Q: What does transition-state theory on rev-vdW-DF2//r2SCAN+rVV10 give for the reaction [C8H10N]* + HfCp(NMe2)3 → NMe2* + [C8H10N]Hf(C5H5)(NMe2)2* (HfCp(NMe2)3 = (cyclopentadienyl)tris(dimethylamido)hafnium) at a full inhibitor layer of N,N-dimethylaniline (bound by PhNMe2 → C8H10N* + ½ H2; 1.9 per nm²) on Ru (0001), bare (1.57 nm² cell, gas at 10 Pa) (remark: not checked against measurements; from a constrained structure, not a true saddle; with estimated vibrations)?
A: The log10 of the surface reaction rate constant relative to the adsorbed state, k in s⁻¹, T = 250 °C is -39.9.

Task: estimate the transition-state theory on optB88-vdW//r2SCAN+rVV10 result for the reaction O-H* + HfCl4 → O-HfCl3* + HCl at a full inhibitor layer of butylamine (bound by BuNH2 + OH* → C4H10N* + H2O; 4.2 per nm²) on amorphous HfO2 surface with an OH density of 6.7 nm⁻² (1.19 nm² cell, gas at 10 Pa) (remark: not checked against measurements; from a constrained structure, not a true saddle; one patch of a glass that a learned potential made; the top may be a constrained point on the way into the layer; with estimated vibrations).
Answer: log10 of the surface reaction rate constant relative to the adsorbed state, k in s⁻¹, T = 250 °C 8.9

Q: What does transition-state theory on HSE06-D3(BJ)//r2SCAN+rVV10 give for the reaction [CHO2]* + HfCl4 → Cl* + [CHO2]HfCl3 at a full inhibitor layer of HCOOH (bound by HCOOH + NH2* → CHO2* + NH3; 4.3 per nm²) on a-Si3N4 slab terminated by NH2 (4.3 nm⁻²) and NH (4.3 nm⁻²) (1.16 nm² cell, gas at 10 Pa) (remark: not checked against measurements; its edge-sharing tetrahedra may be unusually reactive; one patch of a glass that a learned potential made; the slab has a lower form; with estimated vibrations)?
A: The log10 of the surface reaction rate constant relative to the adsorbed state, k in s⁻¹, T = 250 °C is -7.7.

Q: What does transition-state theory on ωB97M-V//r2SCAN+rVV10 give for the reaction O-[C3H9Si]* + MoO2Cl2 → O-MoO2Cl* + [C3H9Si]Cl at a full inhibitor layer of (dimethylamino)trimethylsilane (bound by SiMe3(NMe2) + H* → SiC3H9* + C2H7N; 2.8 per nm²), less one molecule per cell, on amorphous SiO2 with 4.1 OH per nm² (1.45 nm² cell, gas at 10 Pa) (remark: not checked against measurements; one patch of a glass that a learned potential made; the slab has a lower form; with estimated vibrations)?
A: The log10 of the surface reaction rate constant relative to the adsorbed state, k in s⁻¹, T = 400 °C is 2.9.

Q: What does transition-state theory on rev-vdW-DF2//r2SCAN+rVV10 give for the reaction [CH3O3S]* + MoCl5 → Cl* + [CH3O3S]MoCl4* at a full inhibitor layer of methanesulfonic acid (bound by MeSO3H → CH3SO3* + ½ H2; 6.1 per nm²), less one molecule per cell, on W (110), bare (1.48 nm² cell, gas at 10 Pa) (remark: not checked against measurements; the reference layer relaxed to a lower form; with estimated vibrations)?
A: The log10 of the surface reaction rate constant relative to the adsorbed state, k in s⁻¹, T = 400 °C is -3.8.

Task: estimate the transition-state theory on rev-vdW-DF2//r2SCAN+rVV10 result for the reaction [C2H5O]* + Ru(EtCp)(dmpd) → dmpd* + [C2H5O]Ru(EtCp) (Ru(EtCp)(dmpd) = (2,4-dimethylpentadienyl)(ethylcyclopentadienyl)ruthenium) at a full inhibitor layer of ethanol (bound by EtOH → C2H5O* + ½ H2; 6.7 per nm²) on TiN (100), bare (1.78 nm² cell, gas at 10 Pa) (remark: not checked against measurements; from a constrained structure, not a true saddle; its electronic state is in doubt; with estimated vibrations).
Answer: log10 of the surface reaction rate constant relative to the adsorbed state, k in s⁻¹, T = 250 °C -50.4

Q: What does transition-state theory on rev-vdW-DF2//r2SCAN+rVV10 give for the reaction phenol → OPh* + H* (by O-H scission) on amorphous Al2O3 surface with an OH density of 7.2 nm⁻² (1.11 nm² cell, gas at 10 Pa) (remark: this method missed its lab check on sticking probabilities; a lower path may exist; includes a surface proton's move; one patch of a glass that a learned potential made; the slab has a lower form; with estimated vibrations)?
A: The log10 of the surface reaction rate constant relative to the adsorbed state, k in s⁻¹, T = 250 °C is 6.1.

Task: estimate the transition-state theory on rev-vdW-DF2//r2SCAN+rVV10 result for the reaction Mo(CO)6 → Mo(CO)6* (between the inhibitors) at a full inhibitor layer of (dimethylamino)trimethylsilane (bound by SiMe3(NMe2) → SiC5H14N* + ½ H2; 2.0 per nm²) on Mo (110), bare (1.54 nm² cell, gas at 10 Pa) (remark: not checked against measurements; from a constrained structure, not a true saddle; its electronic state is in doubt; the inhibitors move aside, over an unknown barrier; the top may be a constrained point on the way into the layer; with estimated vibrations).
Answer: log10 of the surface reaction rate constant relative to the adsorbed state, k in s⁻¹, T = 250 °C 3.6

Q: What does transition-state theory on optB88-vdW//r2SCAN+rVV10 give for the reaction MoCl5 → MoCl4* + Cl* at a full inhibitor layer of aniline (bound by aniline + OH* → C6H6N* + H2O; 2.7 per nm²), less one molecule per cell, on amorphous TiO2 surface with an OH density of 4.1 nm⁻² (1.46 nm² cell, gas at 10 Pa) (remark: not checked against measurements; one patch of a glass that a learned potential made; with estimated vibrations)?
A: The log10 of the surface reaction rate constant relative to the adsorbed state, k in s⁻¹, T = 400 °C is 5.0.

Task: estimate the transition-state theory on optB88-vdW//r2SCAN+rVV10 result for the reaction RuO4 → RuO3* + O* at a full inhibitor layer of aniline (bound by aniline → C6H6N* + ½ H2; 5.4 per nm²) on bare Cu(111) (1.48 nm² cell, gas at 10 Pa) (remark: not checked against measurements; from a constrained structure, not a true saddle; the top may be a constrained point on the way into the layer; with estimated vibrations).
Answer: log10 of the surface reaction rate constant relative to the adsorbed state, k in s⁻¹, T = 250 °C -24.9